First-principles data

According to HSE06 hybrid DFT, substitutional Mn on the Ga site paired with substitutional O on the N site in GaN (charge 0, spin 5/2, about Cs symmetry, nucleus: Ga with 4 N at 1.90 to 1.96 Å, 3.2 Å from the atom with the most spin) has an e²qQ/h for ⁶⁹Ga of -11.4 MHz, a η_EFG of 0.60, a Voronoi spin population of the atom of 0.009 electrons, an atomic s spin population ρs (PAW sphere) of 0.002 electrons, a p contribution to the site's PAW-sphere spin magnetisation of 0.004 electrons and an integrated d spin density inside the atomic PAW sphere of 0.002 electrons.